DFT results

| Compound | Symmetry | Theory | Relative coherence contribution to the lattice thermal conductivity at 300 K (r2SCAN) [%] | r2SCAN Boltzmann-transport lattice thermal conductivity anisotropy (highest/lowest direction) at 300 K | Lowest directional κ$_L$ at 300 K (r2SCAN, phonon BTE) [W/m-K] | Mean fractional phonon linewidth ⟨Γ/ω⟩ at T = 300 K from r²SCAN [%] | Isotropic average of the lattice thermal conductivity tensor at 300 K (Boltzmann transport, r2SCAN meta-GGA) [W/m-K] | lab value |
|---|---|---|---|---|---|---|---|---|
| CuMg$_2$GaS$_4$ | I$\bar{4}$2m, no. 121 | Boltzmann equation in r2SCAN | 2.74 | 1.16 | 5.86 | 2.3 | 6.48 | - |
| CaSiO$_3$ (calcium metasilicate) | C2/c, no. 15 | Boltzmann equation in r2SCAN | 17.4 | 2.19 | 2.58 | 2.6 | 3.78 | CaSiO3 (wollastonite, P-1): thermal conductivity = 4.04 W/(m K) (298 K) |
| BeSnAsP | Cc, no. 9 | Boltzmann equation in r2SCAN | 0.11 | 1.10 | 26.67 | 0.4 | 28.07 | - |
| CuCd$_2$GaS$_4$ | Cm, no. 8 | Boltzmann equation in r2SCAN | 4.93 | 1.61 | 1.89 | 4.3 | 2.47 | - |